1. hydroxylated anatase TiO$_{2}$(001) surface (4.7 terminal OH/nm²), O atom (bonded to O and 3 Ti of the surface) of adsorbed atomic O, coverage 0.78 per nm²: HSE06 ΔSCF on r2SCAN+rVV10 geometries (remark: the real surface's full reconstruction is left out; a bond of the surface opens; less sure, as electrons probably drifted into a level that the hole pulls down) E$_{B}$(O 1s) (adsorbate-free surface E$_{vac}$ = 0, calibrated to one experimental line) 538.49 eV, O 1s BE shift from the substrate signal 2.74 eV
2. titanium monoaluminide (space group P4/mmm), chlorine trapped by the titanium vacancy, Cl next to 4 Ti and 4 Al, one Al atom moved from its own site to a site of Ti, including the vacancy's formation, Cl taken from HCl with release of H2, removed Ti referred to the pure element: DFT (r2SCAN) (remark: not checked against measurements; run without spin, though r2SCAN would give the crystal moments) dissolution energy neglecting zero-point vibrations 2.54 eV, ZPE-corrected solution energy 2.54 eV
3. the reaction Mo(CH2CHCH2)Cp(CO)2* → Mo(cyclo[CCHCHCHCH])(CH2CHCH2)(CO)2* + H* on Mo(110) precovered with 9.1 CO per nm², 1.75 nm² cell: harmonic transition-state theory on r2SCAN+rVV10//rev-vdW-DF2 (remark: the same calculation in rev-vdW-DF2 missed its lab check on clean surfaces' barriers; the barrier may be far too high, as the path may not begin at the reactant's lowest pose; any barrier to entering the layer is left out; may be too fast, as any rise to the separated fragments isn't counted) log10 of the unblocked reaction probability per gas-surface encounter at 300 °C (no blocking by the layer) 0.0
4. aluminium (space group Fm$\bar{3}$m), Li diffusion by exchange with a vacancy, on Al's site, paired with a vacancy of Al: optB86b-vdW on r2SCAN geometries (remark: the same calculation in r2SCAN missed its lab check on differences between solutes) E$_{a}$ for diffusion, equilibrium c$_{v}$ 1.18 eV, activation energy of diffusion at a fixed vacancy concentration 0.66 eV
5. otherwise H-covered 3C-SiC(001)-2×1, reaction PH2* → PH* + H* (decomposition of an adsorbed fragment; the group's H moves to a surface Si atom that is bonded to its site) at the two atoms of one dimer (Si-PH2 and bare Si), 1.52 nm² cell: transition-state theory on RPBE//r2SCAN+rVV10 (remark: r2SCAN+rVV10 missed its lab check on barriers; the reference surface relaxed to a lower form) log₁₀ of the first-order rate constant for barrier crossing at 1100 °C, in s⁻¹ 9.7, log₁₀ of the first-order rate constant for barrier crossing at 1350 °C, in s⁻¹ 10.2, log₁₀ of the first-order rate constant for barrier crossing at 1600 °C, in s⁻¹ 10.6
6. BaTiO$_{3}$ in the perovskite structure with 1 In and 1 F substituting for Ti and O, respectively, per 8 f.u., lowest arrangement found, stress-free, space group P1, pseudocubic axes a ≤ b ≤ c: DFT-PBEsol (remark: the same calculation in PBEsol on the r2SCAN+rVV10 structure missed its lab check) ion-clamped dielectric constant in the a direction 5.63, electronic dielectric constant ε$_{∞}$ along b 5.49, optical dielectric constant along the c axis 5.35
7. initially bare Ag(111), after adsorbing 20.8 O per nm², removal of one surface atom as Ag(g), 0.86 nm² cell: r2SCAN+rVV10 (remark: not checked against measurements; a rebuilt layer, which a real surface needn't reach; an upper bound; the slab may be too thin) energy cost of removal at the easiest site found, with any ligands abstracted from the surface 3.41 eV
8. clean NiAl(110), N atom (in a molecule with no bond to the surface; bonded to 2 C and Ta; N-C 1.45 Å, N-Ta 1.97 Å) of intact adsorbed Ta(NMe2)5, coverage 1.08 per nm²: r2SCAN ΔSCF on r2SCAN+rVV10 geometries (remark: not checked against measurements; the hole is probably overscreened in this small cell; a charge-transfer final state, so the main line may lie higher) core-level N 1s binding-energy shift (relative to N bonded to 2 C and Ta in gaseous Ta(NMe2)5, 1.45, 1.45 and 1.98 Å from its heavy neighbours, after adding the adsorbate-free surface's work function) 0.27 eV, final-state (screening) part of the N 1s shift (relative to N bonded to 2 C and Ta in gaseous Ta(NMe2)5, 1.45, 1.45 and 1.98 Å from its heavy neighbours, after adding the adsorbate-free surface's work function) -0.53 eV
9. the reaction Al(N(CH3)2)* → Al* + N(CH3)2* on Al/Ru-terminated RuAl(110): harmonic transition-state theory on rev-vdW-DF2 (remark: this method missed its lab check on barriers) log10 k$_{fwd}$ (s⁻¹) at 200 °C 3.4, log10 k$_{fwd}$ (s⁻¹) at 300 °C 4.8, log10 k$_{fwd}$ (s⁻¹) at 400 °C 5.7, base-10 logarithm of the per-site reverse rate constant in s⁻¹ at 300 °C and unit coverages 9.0
10. amorphous 4:1:1 indium-gallium-zinc oxide, O atom (bonded to 2 In and 1 Ga at 1.79 to 2.14 Å), defect-free, quenched sample 7: DFT (r2SCAN) (remark: such values missed their lab check; a learned potential made the glass) ¹⁷O QCC (C_Q) 5.39 MHz, asymmetry parameter of the nuclear quadrupole interaction 0.34
11. interstitial oxygen in amorphous indium gallium zinc oxide (In:Ga:Zn = 10:1:1), at a site where it rests at charge 0 as a peroxide ion, with O bonded to In at 2.17 Å, In at 2.21 Å, and O bonded to In at 2.16 Å, In at 2.24 Å, Fermi level at the conduction band minimum, against ½O2: DD-PBE0 (remark: a learned potential made the glass; not checked against measurements, and a related check on crystals missed; a single hole may be bound too weakly; one site in one model) defect formation energy, q = -1 0.53 eV
12. the aqueous conversion of [Cd(HSO4)(H2O)5]⁺ (octahedral, singlet, ligand bound by 1 sulfuryl O, protonated at sulfuryl O) to [Cd(HSO4)(H2O)6]⁺ (capped octahedral, singlet, ligand bound by 1 sulfuryl O, protonated at sulfuryl O), balanced by liquid water; ligand, in any protonation state: sulfate: ωB97M-V/SMD//B3LYP-D4 with 12 explicit outer waters and a learned potential's vibrations (remark: not checked against measurements; unsure by about 10 kJ/mol) change in standard Gibbs free energy at 25 °C 7.0 kJ mol⁻¹
13. layered hexagonal phase of ZnO containing sodium at 4.17% and boron at 4.17% of the cation sites, constrained to stay flat, stress-free, one quasi-random Zn44Na2B2O48 cell: r2SCAN+rVV10 average volume per cation 22.34 Å³, c-to-a ratio 1.340
14. clean (0001) surface of ruthenium, band of the symmetric In-C stretch of CH3 bonded to In (one mode per cell) at the reacting site after the step InMe3 → InMe2* + Me*, 1.0 nm² cell: DFT-PBEsol (remark: the product may have lower forms) average length of the bonds undergoing the stretching vibration 2.181 Å
15. Nb2N (space group P-31m), Sb migration by the vacancy mechanism, on Nb's site, paired with a vacancy of Nb, rich limits set by the pure elements or spontaneous vacancies, ignoring other compounds: RPBE on r2SCAN geometries (remark: the same calculation in r2SCAN missed its lab check; diffusion in real samples may be far faster) diffusion activation energy at the equilibrium vacancy concentration under Nb-rich conditions 5.15 eV, diffusion activation energy at the equilibrium vacancy concentration under N-rich conditions 3.93 eV
16. freestanding (101)-oriented tetragonal ZrO$_{2}$ (P42/nmc) thin film with a thickness of 6 cation layers, indexed on a 3.6 × 3.6 × 5.2 Å cell, with 2 H2O taken up on each face, doped with 1 Sr for Zr and 1 O vacancy per 45 Å² cell, dopants in the middle layers: r2SCAN on r2SCAN+rVV10 geometries (remark: not checked against measurements; includes a rearrangement of a face) energy of solution of rock-salt SrO with formation of monoclinic ZrO$_{2}$ 0.487 eV per Sr
17. clean Ge(111)-2x2, adatom model, reaction Si3H8(g) → Si3H7* + H* (dissociative adsorption; Si3H7 goes to the Ge rest atom and H to the Ge adatom) at an adatom and the nearest rest atom (bare Ge and bare Ge), 1.66 nm² cell: r2SCAN+rVV10 d(Si-Ge) of the new bond, product 2.39 Å, d(H-Ge) of the new bond, product 1.55 Å
18. aqueous cleavage of the Si-P bond of SiH2(OH)-PH2 (a cluster model of phosphorus-doped silicon) by OH⁻ with N(CH3)4⁺, 3 further explicit waters, etchant at 1 mol/L, its parts already together, associative path: r2SCAN-D4/SMD//B3LYP-D4 (remark: this method missed its lab check; the change with temperature is unreliable) log10 of the Eyring rate constant per bond (s⁻¹) at 80 °C and 1 M preassociated etchant 4.4
19. a free-standing (0001) film of 7 cation layers cut from wurtzite (P63mc) GaN, 2×2 cell, with 3 × (OH⁻ added on the positive face and H⁺ added on the negative face), doped with 1 Sc for Ga per 35 Å² cell, dopants in the middle layers: r2SCAN+rVV10 (remark: not checked against measurements) mean bond-vector displacement upon doping in cation plane 1, counted from the positive polarization face 0.01 Å, mean bond-vector displacement upon doping in cation plane 2, counted from the positive polarization face 0.01 Å, mean bond-vector displacement upon doping in cation plane 3, counted from the positive polarization face 0.03 Å, mean bond-vector displacement upon doping in cation plane 4, counted from the positive polarization face 0.06 Å, mean bond-vector displacement upon doping in cation plane 5, counted from the positive polarization face 0.03 Å, mean bond-vector displacement upon doping in cation plane 6, counted from the positive polarization face 0.01 Å
20. amorphous In-Ga oxide (In:Ga = 2:1), O vacancy with one H 2.7 Å away (charge 0; as H on metal; the missing O was bonded to 2 In and 2 Ga; the metals nearest to the vacant site are In at 1.9 Å, Ga at 2.1 Å, In at 2.2 Å, Ga at 2.5 Å and Ga at 3.6 Å): HSE06 on r2SCAN geometries (remark: not checked against measurements; a learned potential made the glass; this form is never the stable one in HSE06) standard deviation of the full EPR spectrum due to In, Ga and H hyperfine splittings 336.7 mT, RMS field spread σ$_{B}$ of the whole In, Ga and H EPR hyperfine pattern about its center of gravity (largest single-nucleus contribution excluded) 25.0 mT, effective fraction of the ~180-atom cell over which the spin is delocalised (participation ratio) 0.042
21. Si$_{0.5}$Ge$_{0.5}$(100)-(2×1) slab with every dimer atom bonded to a single F, etch step (*Ge)(*Si)(*SiF)GeF + F(g) → (*Ge)(*Si)GeF2 + *SiF• (F• breaking the Ge-Si dimer bond, from the Ge side), at a site where one Ge atom starts bonded to F at 1.74, Si at 2.40, Si at 2.47, Ge at 2.44 Å, 1.22 nm² cell: RPBE//r2SCAN+rVV10 (remark: r2SCAN+rVV10 missed its lab check on barriers; a barrierless path may exist; a lower path may exist; any barrier to the etchant's arrival is left out; its electronic state is in doubt; one random arrangement of the alloy; semilocal DFT tends to lower or remove radicals' barriers; the saddle covers only a later part of the step) activation energy from the initial state 0.31 eV, relative energy of the transition state, with the separated reactants as zero -2.55 eV
22. gaseous Si(CH3)3(OCH2CH3): ωB97X-D3(BJ) electric dipole moment 1.04 D
23. Al(N(CH3)2)3 adsorbed on Al-terminated θ-CuAl2(001) precovered with 3.3 (Cp) per nm², 1.83 nm² cell: rev-vdW-DF2 maximum Al-N bond length within the adsorbate 1.82 Å, maximum C-N bond length within the adsorbate 1.45 Å
24. non-crystalline Ga-Zn oxide of metal composition Ga:Zn = 1:5, Ga atom (bonded to 4 O; 2.94 Å from the defect) at an O vacancy (charge +2; the missing O was bonded to 4 Zn; nearest metals Zn at 1.9 Å, Zn at 2.0 Å, Zn at 2.3 Å, Zn at 2.4 Å and Ga at 2.9 Å): LAK on r2SCAN geometries (remark: such values missed their lab check; a learned potential made the glass) C_Q(⁷¹Ga) 17.5 MHz